DFT results

a regular Si atom (as a self-trapping site) near the interface of monoclinic HfO2(001) on amorphous SiO2 (0.6 Å into the amorphous SiO2 from interface 1, at a site bonded to 4 O) was studied in HISS (remark: one site in one model; includes a wider rearrangement of the stack; the same calculation in HSE06 missed its lab check), where its E(0/-2) − E$_v$, m-HfO$_2$ equals 5.96 eV.